First-principles data

Q: What does r2SCAN+rVV10 give for trigonal Hf₂O₆Th (P321)?
A: The theoretical density is 10.58 g/cc and the atomization energy per atom is 7.88 eV atom⁻¹.

Q: What does HSE06 give for monoclinic B₃O₆Y (C2)?
A: The volume per atom is 12 Å^3/atom.

Q: What does r2SCAN give for B2 HfRu (Pm3̄m)?
A: The theoretical density is 13.77 g/cc, the atomization energy per atom is 7.19 eV atom⁻¹ and the density of states at the Fermi level is 0.17 per eV per atom.

Q: What does PBEsol, at 300 K with vibrations give for hexagonal INi₂Th₂ (P6₃/mmc)?
A: The PBEsol volume at room temperature including vibrational effects is 24.70 Å^3/atom.

Q: What does PBE give for orthorhombic AsCV₃ (Cmcm)?
A: The calculated bandgap energy is 0.0 eV.

Task: estimate the r2SCAN result for orthorhombic PReRuSi (Pmc2₁).
Answer: bulk elastic modulus 234 GPa

Q: What does r2SCAN with independent particles and HSE06's gap, at long wavelengths give for Sr2ZnWO6 (P21/c) (gap: HSE06, wavelength: 589, thickness: 500)?
A: The long-wavelength refractive index (IPA) is 2.08 and the static birefringence Δn (IPA) is 0.008.

Q: What does PBE give for cubic Er₅Mg₃ (Im3̄m) (no spin)?
A: The theoretical density is 6.82 g/cc and the density of states at the Fermi level is 1.57 per eV per atom.